First-principles data

formula  system  theory  remark  centroid of the Ta d resonance in the conduction band with respect to the VBM [eV]  lowest energy of the tantalum d level in the conduction band, referenced to the top of the valence band [eV]  maximum energy of the Ta d band within the conduction band (VBM = 0) [eV]  fractional occupancy f of the Ta d resonance in the conduction band [%]  Ta character of the Ta d level in the conduction band [%]
substitutionally Ta-doped MgZnO2 (Pmc21, 6.25% of Mg sites, 1.3×10²¹ cm⁻³)  ordered alloy, periodic array of neutral dopants, at the undoped r2SCAN lattice, site symmetry 1, no spin-orbit coupling  TASK on r2SCAN geometries  not checked against measurements; another form is close in energy, and other methods may prefer it  5.52  5.11  6.05  0.0  58